ScGaAl$_2$N$_4$ (Pmm2) / WC (remark: doubtful: it includes the strain energy of another functional's geometry) / heat of formation -1.47 eV/atom